{"formula": "underdense amorphous InGaZnO4 of density 5.53 g/cm³", "case": "O atom (bonded to 1 In, 1 Ga and 1 Zn; 3.24 Å from the defect) at interstitial H (charge -1; as a hydroxyl; nearest metals Ga at 2.4 Å, Ga at 2.5 Å, Zn at 2.5 Å, Zn at 2.7 Å and In at 2.9 Å)", "xc": "LAK on r2SCAN geometries", "remark": "such values missed their lab check; a learned potential made the glass; metals trap two of the electrons, and in HSE06 such forms are almost never as stable as charge +1; includes a lasting rearrangement of the glass", "¹⁷O QCC (C_Q) [MHz]": 4.59}